{"formula": "Y₃Al₅O₁₂ garnet", "case": "point defect Fe_{Al}, on the 24d site with 4 O neighbours at a mean 1.77 Å", "xc": "r²SCAN with HSE06 band edges", "remark": "such peaks were too low in GaN; this method missed its lab check on levels", "emission maximum assuming radiative hole capture by a center of charge -1 [eV]": 3.40}